Simulation summary

Within LAK with a full core hole on r²SCAN geometries, an O atom (neighbours Ga at 1.80 Å (which has 4 O), Ga at 1.86 Å (4 O), In at 2.38 Å (6 O)) in amorphous phase of InGaZnO₄ (270 K/ps quench) (quenched structure 1, no defects, broadening of 1 eV, energy axis shifted so the ZnO peak matches experiment) (remark: such values missed their lab check; a learned potential made the glass) is found to have an onset of the O K-edge absorption (where the cross-section reaches 0.25 Mb) of 532.28 eV, a centroid of the O K-edge absorption (over 528 to 548 eV) of 538.63 eV, a peak energy of the O K-edge absorption (1st of 3 peaks) of 534.6 eV, a peak energy of the O K-edge absorption (2nd of 3 peaks) of 539.1 eV and a peak energy of the O K-edge absorption (3rd of 3 peaks) of 542.5 eV.